Calculated properties

Al(iPr-amd)Cl adsorbed on Al/Co-terminated CoAl(110), iPr-amd: N,N'-diisopropylacetamidinate; rev-vdW-DF2 (remark: the program warned about an electronic state); shortest Al–Co bond length between adsorbate and surface 2.31 Å; shortest Al-Al bond length at the adsorbate/surface interface 3.13 Å; shortest Cl–Co bond length between adsorbate and surface 2.40 Å; Al-C bond length of the adsorbed species 2.36 Å; d_max(C-C) within the adsorbate 1.53 Å; Al-N bond length of the adsorbed species 1.95 Å